{"formula": "(110) In3NP2 surface", "sg": "#36", "case": "film thickness 7.7 Å", "xc": "vdW-DF-C09", "electron affinity [eV]": 4.21}
{"formula": "(100) IrGe surface", "sg": "#62", "case": "film thickness 11.1 Å", "xc": "HISS+SOC", "remark": "doubtful", "density of states within about 0.2 eV of the Fermi level [states/eV per atom]": 0.347}
{"formula": "Mn16SiGe", "sg": "C2/m", "xc": "r2SCAN+rVV10", "theoretical band gap [eV]": 0.00}
{"formula": "SrEuCa12", "sg": "#148", "xc": "HSE06", "remark": "doubtful: it includes the strain energy of another functional's geometry", "formation energy [eV per atom]": 0.05}
{"formula": "Cu2HgSnSTe3", "sg": "#8", "xc": "r²SCAN", "volume [Å³ per atom]": 27.9}
{"formula": "HfMoGe", "sg": "#62", "xc": "WC", "density of states within about 0.4 eV of the Fermi level [states/eV per atom]": 0.464}
{"formula": "PuZnPd", "sg": "#74", "xc": "r²SCAN", "theoretical band gap [eV]": 0.00}
{"formula": "rhombohedral antimony telluride", "sg": "#166", "case": "Se_Sb center, 1/14 substitution", "xc": "r2SCAN+D3(BJ)-ATM+SOC", "remark": "doubtful: it includes the strain energy of another functional's geometry", "substitution energy [eV]": 1.18}